DFT results

With r²SCAN+rVV10, we obtain for ordered K0.5Na0.5SrRu3As3 in P4mm an enthalpy of formation of -0.64 eV per atom.
With r²SCAN+rVV10, we obtain for KSi2 in P-3m1 an enthalpy of formation of -0.02 eV per atom.
With DFT (r2SCAN), we obtain for Hf10Sn2Sb6O in C2 (spin-unpolarized) an enthalpy of formation of -0.62 eV per atom.
With DFT (r2SCAN), we obtain for CsKNaPO4 in P213 an enthalpy of formation of -2.34 eV per atom.
With r²SCAN+rVV10, we obtain for K3Al2H6F3 in P63/m an enthalpy of formation of -1.33 eV per atom.
Calculations on Ba2ScPaO6 in Fm-3m with DFT (r2SCAN) yield an enthalpy of formation of -3.66 eV per atom.
With DFT (r2SCAN), we obtain for MgWRuOs in F-43m an enthalpy of formation of -0.12 eV per atom.
With DFT (r2SCAN), we obtain for PrPt5 in P6/mmm an enthalpy of formation of -0.78 eV per atom.
Calculations on Ni4Zn2AlGe in P4/mmm with DFT (PBEsol) yield an enthalpy of formation of -0.38 eV per atom.
With r²SCAN+D4, we obtain for V2W3O14 in P1 an enthalpy of formation of -2.36 eV per atom.
Calculations on Cs4Co2Mo2N7 in P-1 with DFT (r2SCAN) yield an enthalpy of formation of -0.36 eV per atom.
With DFT (PBEsol), we obtain for Sc2B3C in P6/mmm an enthalpy of formation of -0.85 eV per atom.
Calculations on CdZn2F6 in Pnma with DFT (r2SCAN) yield an enthalpy of formation of -2.55 eV per atom.
Calculations on Na2SrGeS4 in Fmm2 with DFT (r2SCAN) yield an enthalpy of formation of -1.35 eV per atom.
With DFT (r2SCAN), we obtain for NaTa12Nb4W5TeSe in Amm2 an enthalpy of formation of -0.16 eV per atom.
Calculations on CaSm2Gd5N8 in I4/mmm with DFT (r2SCAN) yield an enthalpy of formation of -1.63 eV per atom.